Computed values

crystal  symmetry  case  theory  remark  result
Fe2WO6  Pbcn, no. 60  -  r2SCAN+U  -  rms displacement at 298 K (O, a) 0.073 Å; rms displacement at 298 K (O, b) 0.073 Å; rms displacement at 298 K (O, c) 0.070 Å
sarcopside Fe3(PO4)2  -  at 600 K  r2SCAN+U  -  median free path (heat carriers) 14 nm; median speed (heat carriers) 3.0 km/s; median lifetime (heat carriers) 3.6 ps
BaSr4Te5  I4/mmm, no. 139  n-type conduction  r2SCAN + SOC  -  highest power factor over relaxation time (300 K) 7.3 ×10¹⁰ W/(m K² s); highest power factor over relaxation time (600 K) 20 ×10¹⁰ W/(m K² s); highest power factor over relaxation time (900 K) 36 ×10¹⁰ W/(m K² s)
RbInTe2  I4/mcm  -  r2SCAN+rVV10  -  highest phonon frequency 190 cm-1; mean phonon frequency 93 cm-1; Debye temperature of the mean phonon frequency 179 K; widest phonon gap 8 cm-1; zero point energy 17.3 meV/atom; isochoric specific heat at 298 K 0.215 J/(g K)
Cs2KRh(CN)6  P21/c  holes  HSE06 + SOC  The holes are so heavy that they may hop rather than move in bands, which the calculation assumes  highest power factor over relaxation time (300 K) 0.83 ×10¹⁰ W/(m K² s); highest power factor over relaxation time (600 K) 0.68 ×10¹⁰ W/(m K² s); highest power factor over relaxation time (900 K) 0.72 ×10¹⁰ W/(m K² s)
Ba3Al3P5  R-3c, no. 167  -  r2SCAN + SOC  -  undoped Seebeck coefficient (a, 900 K) 345 μV/K; undoped Seebeck coefficient (c, 900 K) -356 μV/K
CuMnCrS4  Imma  at 300 K  r²SCAN  -  median free path (heat carriers) 170 nm; median speed (heat carriers) 3.1 km/s; median lifetime (heat carriers) 43 ps
BiCrAsO6  C2, no. 5  -  r2SCAN+U and HSE06  -  elastic constant (C44) 60.6 GPa; elastic constant (C55) 77.9 GPa; elastic constant (C66) 63.4 GPa; elastic constant (C15) 31.5 GPa; elastic constant (C25) -26.3 GPa; elastic constant (C35) 8.6 GPa
alpha-NaOH  Cmcm, no. 63  hole transport  HSE06 + SOC  -  Seebeck coefficient at 300 K (doping 1e+18 per cm³) 712 μV/K; Seebeck coefficient at 300 K (doping 1e+19 per cm³) 514 μV/K; Seebeck coefficient at 300 K (doping 1e+20 per cm³) 320 μV/K; Seebeck coefficient at 300 K (doping 1e+21 per cm³) 154 μV/K
Ba3Al2N4  C2/c, no. 15  at 600 K  r²SCAN  -  lattice thermal conductivity within one 100 nm grain (a) 0.92 W/(m K); lattice thermal conductivity within one 100 nm grain (b) 1.5 W/(m K); lattice thermal conductivity within one 100 nm grain (c) 1.5 W/(m K)
fluorite-type NbH2  Fm-3m, no. 225  -  r²SCAN  -  mean on site force constant (Nb) 207 N/m; mean on site force constant (H) 91 N/m
GaZr2(PO4)3  R-3c, no. 167  hole transport  r2SCAN + SOC  The holes are so heavy that they may hop rather than move in bands, which the calculation assumes  highest power factor over relaxation time (300 K) 6.0 ×10¹⁰ W/(m K² s); highest power factor over relaxation time (600 K) 4.6 ×10¹⁰ W/(m K² s); highest power factor over relaxation time (900 K) 3.8 ×10¹⁰ W/(m K² s)